Q: What does hybrid DFT (HSE06) give for SnZrLi₆ (space group Amm2, no. 38)?
A: The calculated band gap Eg is 0.00 eV.

Task: estimate the r²SCANh result for Cr2S3Se (space group P3m1) (at 2 GPa).
Answer: calculated band gap Eg 0.63 eV

Task: estimate the WC result for In₂Te₅ (space group I4/m, no. 87) (-4.5% biaxial strain in the (001) plane).
Answer: calculated band gap Eg 0.64 eV

Task: estimate the HSE06+D3(BJ) result for Se₂I₂BrCl (space group P1, no. 1).
Answer: calculated band gap Eg 1.64 eV

Q: What does rev-vdW-DF2 give for Mg₂BaO₃ (space group Immm, no. 71) (-1.5% biaxial strain in the (010) plane)?
A: The calculated band gap Eg is 3.23 eV.

Task: estimate the PBEsol+DMFT result for NiMnCo₂B₂ (space group Fmm2, no. 42) (+0.75% shear strain between [001] and [100]).
Answer: calculated band gap Eg 0.00 eV

Task: estimate the HSEsol result for IrCa₃C₄ (space group C2/m, no. 12).
Answer: calculated band gap Eg 0.00 eV

Q: What does B3PW91 give for B₅N₂P₂As (space group I-4m2, no. 119) (at 2.5 GPa)?
A: The calculated band gap Eg is 1.57 eV.